Calculated properties

r2SCAN0 run on InSb3S3Te3 [Pm], on the lattice of BiSb3S3Te3 finished: calculated Eg^dir = 1.499 eV
WC run on Sr3Ti2O7 [I4/mmm], on the lattice of Sr3Ge2O7 finished: calculated Eg^dir = 2.229 eV
DD-PBE0 run on Al6Se5S [P3m1, no. 156], +3% (0001) biaxial strain, out-of-plane dimension fixed finished: calculated Eg^dir = 2.594 eV
HSE06 run on alpha-Zn2V2O7 [C2/c, no. 15] finished: calculated Eg^dir = 4.103 eV
HSE06 run on TlI-type SnS finished: calculated Eg^dir = 1.229 eV, direction-averaged hole mass mh (harmonic mean) = 0.136 mₑ; vs experiment: SnS (orthorhombic, Pnma): smallest direct gap = 1.3 eV (bulk), hole mass = 0.95 m_e (density-of-states)
HSE06+D3(BJ) run on C18H12N4 [P-1, no. 2], under an applied pressure of 1 GPa finished: calculated Eg^dir = 2.066 eV
LDA run on K2ZrI4Br2 [I4/m, no. 87] finished: calculated Eg^dir = 1.780 eV
HSE06 run on HgCd4SSe4 [R3m, no. 160] finished: calculated Eg^dir = 0.975 eV